DFT results

formula  symmetry  functional  result
BaCuSnAs2  C2/m  r2SCAN+rVV10  V_zz(Ba) -3.80 ×10²¹ V/m²; η_Q(Ba) 0.59; magnitude of C_Q(Ba) 21.7 MHz; highest Ba NQR frequency 11.5 MHz; V_zz(Cu) 2.68 ×10²¹ V/m²; η_Q(Cu) 0.54
Cs₂Hg₂CrBr₄  I4/mmm, #139  r2SCAN+rVV10  average Bader volume per Cs atom 36.2 Å3; average Bader volume per Hg atom 35.2 Å3; average Bader volume per Cr atom 12.6 Å3; average Bader volume per Br atom 35.6 Å3